Computed values

CuAu-ordered CuInS2 [P-4m2], -0.8% biaxial strain in the (001) plane / evGW0@r2SCAN / onset of the high-absorption region (α ≥ 10/μm): 2.118 eV / reflectivity R(λ = 589 nm): 25.49 % / index of refraction at 589 nm: 2.961 / k at 589 nm: 0.455 / index of refraction at 193 nm: 2.552 / k at 193 nm: 1.788; vs experiment: unstrained CuInS2 (chalcopyrite, I-42d): refractive index = 2.6
tetragonal Pt4Si [No. 129] / MACE-MPA-0 (machine-learned potential) (remark: without LO-TO splitting) / highest optical phonon frequency at Γ: 367 1/cm
CsCl-type cobalt monosilicide [No. 221], (001)-plane biaxial strain: -1.5% / r2SCAN+rVV10 / magnetic moment: 0.4 μ_B/atom
triclinic C8H10N14O4 [No. 2], (001)-plane biaxial strain: -2% / rVV10 / orientationally averaged effective hole mass (harmonic average): 1.787 m0 / strain energy per atom: 0.949 meV atom⁻¹ / mean in-plane normal stress in the tension-positive convention: -0.846 GPa
Sr4TeSe3 [Imma] / MS0 (remark: doubtful: it includes the strain energy of another functional's geometry) / E_f: -2.1 eV/atom
monoclinic Cd3Hg4SSe6 [No. 8] / PET-MAD-S 1.6 (machine-learned potential) / volume: 29 Å³ per atom
La2Pt4InPb3 [P-4m2], on the lattice of La2Pt4InSn3 / GGA-PBEsol (remark: doubtful) / DOS near E_F (about ±0.2 eV): 0.535 states/eV per atom
rhombohedral SbN3 [No. 146] / MACE-MPA-0 (machine-learned potential) / volume: 14 Å³ per atom